A zinc antisite on the germanium site in chalcopyrite ZnGeAs2 was studied in r²SCAN with HSE06 band edges (remark: further charges may be stable), where its unpaired electron number in the q = 0 state equals 0.00, its unpaired electron number in the q = -1 state equals 1 and its unpaired electron number in the q = -2 state equals 0.00.
Manganese incorporated on the zinc sublattice in stannite-type CuZn2InS4 was studied in r²SCAN with HSE06 band edges, where its unpaired electron number in the q = 0 state equals 5.
Within r²SCAN+rVV10 with HSE06 band edges, barium incorporated on the cesium sublattice in Cs2TeI6 in Fm-3m (remark: further charges may be stable) is found to have an unpaired electron number in the q = +1 state of 0.00 and an unpaired electron number in the q = 0 state of 1.
Fluorine incorporated on the selenium sublattice in ordered W0.5Mo0.5Se2 in P-6m2 (2g (0, 0, 0.37)) was studied in r²SCAN+rVV10 with HSE06 band edges, where its unpaired electron number in the q = +1 state equals 0.00, its unpaired electron number in the q = 0 state equals 1 and its unpaired electron number in the q = -1 state equals 0.00.
A missing oxygen atom in AlSiO3 in P-31m was studied in r²SCAN with HSE06 band edges, where its unpaired electron number in the q = +2 state equals 0.00, its unpaired electron number in the q = +1 state equals 1, its unpaired electron number in the q = 0 state equals 0.00, its unpaired electron number in the q = -1 state equals 1 and its unpaired electron number in the q = -2 state equals 0.00.
Within r²SCAN with HSE06 band edges, Ca on K's site in α-KHF2 in I4/mcm (remark: further charges may be stable) is found to have an unpaired electron number in the q = +1 state of 0.00 and an unpaired electron number in the q = 0 state of 1.
Lithium incorporated on the strontium sublattice in Sr2GaTaO6 in I4/m was studied in r²SCAN with HSE06 band edges, where its unpaired electron number in the q = +1 state equals 0.00, its unpaired electron number in the q = 0 state equals 1 and its unpaired electron number in the q = -1 state equals 0.00.
Zirconium incorporated on the scandium sublattice in ScSbSe3 in P2_1/m was studied in r²SCAN+rVV10 with HSE06 band edges, where its unpaired electron number in the q = +1 state equals 0.00, its unpaired electron number in the q = 0 state equals 1, its unpaired electron number in the q = -1 state equals 0.00 and its unpaired electron number in the q = -2 state equals 1.
Within r²SCAN with HSE06 band edges, the hydrogen interstitial in La2Ta3O8S2 in Pnnm is found to have an unpaired electron number in the q = +1 state of 0.00, an unpaired electron number in the q = 0 state of 1 and an unpaired electron number in the q = -1 state of 0.00.
Within r²SCAN with HSE06 band edges, an oxygen interstitial in Ag2Ti4O9 in C2/m (remark: further charges may be stable) is found to have an unpaired electron number in the q = +1 state of 1, an unpaired electron number in the q = 0 state of 0.00 and an unpaired electron number in the q = -2 state of 0.00.
Within r²SCAN with HSE06 band edges, carbon incorporated on the oxygen sublattice in NaPrO2 in I4_1/amd (remark: further charges may be stable) is found to have an unpaired electron number in the q = +4 state of 0.00, an unpaired electron number in the q = 0 state of 2, an unpaired electron number in the q = -1 state of 1 and an unpaired electron number in the q = -2 state of 0.00.
Within r²SCAN with HSE06 band edges, the lithium interstitial in Zn3O(SO4)2 in P2_1/m (remark: further charges may be stable) is found to have an unpaired electron number in the q = +1 state of 0.00 and an unpaired electron number in the q = 0 state of 1.
Within r²SCAN with HSE06 band edges, interstitial O in BaGeOF4 in Pbcm is found to have an unpaired electron number in the q = +2 state of 0.00, an unpaired electron number in the q = +1 state of 1, an unpaired electron number in the q = 0 state of 0.00 and an unpaired electron number in the q = -2 state of 0.00.
Within r²SCAN+rVV10 with HSE06 band edges, a missing mercury atom in MgHgZn2Se4 in I-42m (remark: further charges may be stable) is found to have an unpaired electron number in the q = +2 state of 0.00, an unpaired electron number in the q = -1 state of 1 and an unpaired electron number in the q = -2 state of 0.00.
Nitrogen incorporated on the oxygen sublattice in BaDy2PdO5 in P4/mbm (8k site at (0.36, 0.86, 0.26)) was studied in r²SCAN with HSE06 band edges, where its unpaired electron number in the q = +1 state equals 2, its unpaired electron number in the q = 0 state equals 1 and its unpaired electron number in the q = -1 state equals 0.00.
Within r²SCAN with HSE06 band edges, N on O's site in fergusonite LaNbO4 in C2/c (site 8f at 0.24 0.47 0.18) is found to have an unpaired electron number in the q = +3 state of 0.00, an unpaired electron number in the q = +2 state of 1, an unpaired electron number in the q = +1 state of 0.00 and an unpaired electron number in the q = -1 state of 0.00.
Within r²SCAN with HSE06 band edges, a missing scandium atom in double perovskite Ba2ScSbO6 (remark: further charges may be stable) is found to have an unpaired electron number in the q = +3 state of 0.00, an unpaired electron number in the q = +2 state of 1, an unpaired electron number in the q = +1 state of 2, an unpaired electron number in the q = -2 state of 1 and an unpaired electron number in the q = -3 state of 0.00.
Within r²SCAN with HSE06 band edges, a phosphorus interstitial in ordered Ga0.5Al0.5P in R3m is found to have an unpaired electron number in the q = +2 state of 1, an unpaired electron number in the q = +1 state of 0.00, an unpaired electron number in the q = 0 state of 1 and an unpaired electron number in the q = -1 state of 0.00.
Magnesium incorporated on the aluminum sublattice in ScAlCO in P6_3mc was studied in r²SCAN with HSE06 band edges (remark: further charges may be stable), where its unpaired electron number in the q = 0 state equals 1 and its unpaired electron number in the q = -1 state equals 0.00.
Fluorine incorporated on the sulfur sublattice in NaBS2 in R-3c (reduced coordinates (0.24, 0, 0.25), position 18e) was studied in r²SCAN with HSE06 band edges, where its unpaired electron number in the q = +1 state equals 0.00, its unpaired electron number in the q = 0 state equals 1 and its unpaired electron number in the q = -1 state equals 0.00.
Within r²SCAN with HSE06 band edges, a missing aluminum atom in langasite-type Ca3Al3NbSi2O14 (remark: further charges may be stable) is found to have an unpaired electron number in the q = +3 state of 0.00, an unpaired electron number in the q = +1 state of 0.00, an unpaired electron number in the q = -2 state of 1 and an unpaired electron number in the q = -3 state of 0.00.
Within r²SCAN with HSE06 band edges, V on Te's site in BaTe4O9 in C2/c (site 8f at 0.11 0.17 0.28) (remark: further charges may be stable) is found to have an unpaired electron number in the q = +1 state of 0.00, an unpaired electron number in the q = 0 state of 1, an unpaired electron number in the q = -2 state of 1 and an unpaired electron number in the q = -3 state of 0.00.
A selenium antisite on the zinc site in ordered ZnTe0.5Se0.5 in Cm (Wyckoff site 2a, x = 0.24, y = 0, z = 0.75) was studied in r²SCAN+rVV10 with HSE06 band edges, where its unpaired electron number in the q = +1 state equals 1, its unpaired electron number in the q = 0 state equals 0.00, its unpaired electron number in the q = -1 state equals 1 and its unpaired electron number in the q = -2 state equals 0.00.
A fluorine interstitial in Ba3Al2F12 in Pnnm was studied in r²SCAN with HSE06 band edges, where its unpaired electron number in the q = +1 state equals 0.00, its unpaired electron number in the q = 0 state equals 1 and its unpaired electron number in the q = -1 state equals 0.00.
Within r²SCAN with HSE06 band edges, a missing nitrogen atom in wurtzite-derived Mg2PN3 (8b site (0.14, 0.2, 0.55)) (remark: further charges may be stable) is found to have an unpaired electron number in the q = +2 state of 1, an unpaired electron number in the q = +1 state of 0.00, an unpaired electron number in the q = 0 state of 1, an unpaired electron number in the q = -1 state of 0.00, an unpaired electron number in the q = -2 state of 1 and an unpaired electron number in the q = -3 state of 0.00.
Nitrogen incorporated on the oxygen sublattice in Ruddlesden–Popper Ba3Sn2O7 (8g (0, 0.5, 0.1)) was studied in r²SCAN with HSE06 band edges, where its unpaired electron number in the q = +1 state equals 2, its unpaired electron number in the q = 0 state equals 1 and its unpaired electron number in the q = -1 state equals 0.00.
A missing zirconium atom in ZrSi2O6 in C2/c was studied in r²SCAN with HSE06 band edges (remark: further charges may be stable), where its unpaired electron number in the q = -4 state equals 0.00.
A missing lithium atom in Li4WO5 in P-1 (1f site at (0.5, 0, 0.5)) was studied in r²SCAN with HSE06 band edges, where its unpaired electron number in the q = +1 state equals 0.00, its unpaired electron number in the q = 0 state equals 1 and its unpaired electron number in the q = -1 state equals 0.00.
Iodine incorporated on the selenium sublattice in FeSbSe in P2_1/c was studied in r²SCAN with HSE06 band edges, where its unpaired electron number in the q = +1 state equals 0.00 and its unpaired electron number in the q = 0 state equals 1.
Vanadium incorporated on the indium sublattice in AgCd2InSe4 in I-42m was studied in r²SCAN+rVV10 with HSE06 band edges, where its unpaired electron number in the q = +1 state equals 1 and its unpaired electron number in the q = 0 state equals 2.
S on B's site in AgHg2BS4 in Pmn21 was studied in r²SCAN with HSE06 band edges (remark: further charges may be stable), where its unpaired electron number in the q = +3 state equals 0.00, its unpaired electron number in the q = +1 state equals 0.00, its unpaired electron number in the q = 0 state equals 1 and its unpaired electron number in the q = -1 state equals 0.00.
Within r²SCAN with HSE06 band edges, a missing fluorine atom in BaSr2AlO4F in I4/mcm is found to have an unpaired electron number in the q = +1 state of 0.00, an unpaired electron number in the q = 0 state of 1 and an unpaired electron number in the q = -1 state of 0.00.